DFT results

* 180° ferroelectric domain wall parallel to (010) in the polar orthorhombic (Pca2_1) phase of Hf0.833La0.083Ta0.083O2, with the tetragonal pattern kept and the polar layers in register, one random arrangement of 216 sites: r2SCAN+rVV10 mean bond length of Hf (inside a domain) 2.154 Å, mean bond length of La (inside a domain) 2.424 Å, mean bond length of Ta (inside a domain) 2.068 Å, mean bond length of Hf (at the wall) 2.147 Å, mean bond length of La (at the wall) 2.466 Å, mean bond length of Ta (at the wall) 2.005 Å